1. LiAuSc6I12 (R-3): r²SCAN+rVV10 shear modulus 18 GPa, Young's modulus 44 GPa
2. ScMoGe (Pnma): r²SCAN shear modulus 85 GPa, Young's modulus 213 GPa